Calculated properties

[r2SCAN meta-GGA] V3GaN [Pm-3m]: principal component of the electric field gradient at the vanadium site = -9.43 ×10²¹ V/m², EFG asymmetry parameter η at the V site = 0.03, magnitude of the V quadrupole coupling constant = 11.9 MHz, highest NQR transition frequency for V = 2.54 MHz, principal component of the electric field gradient at the gallium site = -1.69 ×10²¹ V/m², EFG asymmetry parameter η at the Ga site = 0.00
[r2SCAN meta-GGA] Pd6Au5Sn [Immm]: principal component of the electric field gradient at the tin site = -7.15 ×10²¹ V/m², EFG asymmetry parameter η at the Sn site = 0.36
[r2SCAN meta-GGA] GdCdGa [P-62m]: principal component of the electric field gradient at the gadolinium site = -11.5 ×10²¹ V/m², EFG asymmetry parameter η at the Gd site = 0.78, magnitude of the Gd quadrupole coupling constant = 353 MHz, highest NQR transition frequency for Gd = 194 MHz, principal component of the electric field gradient at the cadmium site = -3.39 ×10²¹ V/m², EFG asymmetry parameter η at the Cd site = 0.75
[r2SCAN+U+rVV10] RbAgMn2Br6 [C2/c]: principal component of the electric field gradient at the rubidium site = -2.77 ×10²¹ V/m², EFG asymmetry parameter η at the Rb site = 0.21, magnitude of the Rb quadrupole coupling constant = 8.95 MHz, highest NQR transition frequency for Rb = 4.51 MHz, principal component of the electric field gradient at the silver site = -5.51 ×10²¹ V/m², EFG asymmetry parameter η at the Ag site = 0.04